First-principles data

According to RPBE//rev-vdW-DF2, the elementary step cyclo-C6* → open-chain C6* over Si-terminated CoSi₂(111) (chain-C6: a chain of bare carbon atoms, ring-C6: a ring of bare carbon atoms) (remark: not checked against measurements; the surface itself rearranges) has a ΔEr (each adsorbed species calculated separately) of -1.55 eV.